Computed values

crystal, space group, case, method, result
orthorhombic S3 Sc5 Si2, "Pmmn, orthorhombic", -, r²SCAN, "ρ(300 K) for 8 nm × 8 nm wire (r2SCAN, SOC-corrected where applicable) 41.1 μΩ·cm; r2SCAN Drude scattering time τ of electrons at 300 K, including any SOC correction 6.9 fs; phonon-limited resistivity at 77 K from the Ziman formula (r2SCAN, including any spin-orbit correction) 8.28 μΩ·cm; r2SCAN plasma frequency 3.69 eV; r2SCAN phonon-limited temperature coefficient of resistivity α at 300 K with any correction for spin-orbit coupling 0.365 % per K; resistivity anisotropy ρ_max/ρ_min (r2SCAN, with any spin-orbit correction) 4.09"
rhombohedral Bi3 Lu1 O6, "R3̄, rhombohedral", -, r²SCAN, compression modulus 60 GPa
Ga4BiSb3, Pmn21, (100) surface, r²SCAN, surface energy per unit area 0.4 J/m2
monoclinic Au1 Cu1 O2, "P2₁/c, monoclinic", -, r2SCAN+U, theoretical density 9.29 g/cm³; decomposition energy (negative if stable) 112 meV per atom